When K2CuNbSe4 in Fddd is calculated with r²SCAN, the formation energy is -1.10 eV per atom.

When hexagonal CsLuS2 in P63/mmc, #194 is calculated with r²SCAN+rVV10, the density is 5.67 g/cm³, the energy above competing phases is -88 meV/atom and the cohesive energy is 5.00 eV/atom.

We ran GGA-PBE on BaUN2 in P63/mmc and found that its largest atomic moment is 1.07 μB, its magnetisation is 0.27 T, its size of the spin polarisation at Fermi level is 74 % and its lead of parallel spins over the best other order is 8 meV per magnetic atom.

We ran HSEsol on LiClO4 in I-42m and found that its calculated least direct gap is 8.92 eV, its density is 2.41 g/cm³ and its energy above competing phases is 37 meV/atom. When LiClO4 (orthorhombic, Pnma) is measured, the density is 2.428 g/cm³.

We ran r²SCAN on rhombohedral Ca2BC2N2(CN) in R3m, #160 and found that its net magnetic moment is 0.00 μB per atom.

When trigonal LiCuO2 in P3m1, #156 is calculated with r²SCAN, the density is 4.58 g/cm³ and the cohesive energy is 4.00 eV/atom.

When Rh3SnB in P4/mbm is calculated with GGA-PBE, the calculated band gap is 0.00 eV.

We ran r²SCAN on CaY2C in P-3m1 (no spin) and found that its volume is 27.2 Å³ per atom.

We ran r²SCAN+U on trigonal RbAg2FeV2O8 in P-3, #147 and found that its formation energy is -1.84 eV per atom.

When rhombohedral Mn2GeSiTe6 in R3, #146 (transition: Curie) is calculated with PBE force theorem, mean field, the mean-field Curie temperature by the force theorem is 120 K.

We ran LAK on orthorhombic sodium monophosphide in P212121, #19 and found that its net magnetic moment is 0.00 μB per atom.

When rutile palladium(II) fluoride is calculated with HSE, the net magnetic moment is 0.00 μB per atom.

We ran r²SCAN on trigonal Li3Cr3V2S8 in P-3m1, #164 and found that its volume is 15.5 Å³ per atom.

When monoclinic SrZr2SnS6 in P21/m, #11 is calculated with r²SCAN, the volume is 23.9 Å³ per atom.

When Mn2BeB2 in P4/mbm is calculated with a learned potential, harmonic, on a structure that the potential relaxed and DFT didn't, the lowest optical phonon at Γ (negative if imaginary) by a learned potential is 218 cm⁻¹, the highest phonon at Γ without the LO shift by a learned potential is 902 cm⁻¹, the lowest phonon among the waves that double the cell (negative if imaginary) by a learned potential is 180 cm⁻¹, the most imaginary phonon (negative, or 0 if there is none) by a learned potential is 0 cm⁻¹, the top of the phonon spectrum by a learned potential is 902 cm⁻¹ and the mean phonon frequency by a learned potential is 476 cm⁻¹.

When rhombohedral nickel trifluoride in R-3, #148 (transition: Curie) is calculated with r²SCAN linear response, mean field, the mean-field Curie temperature by linear response is 83 K.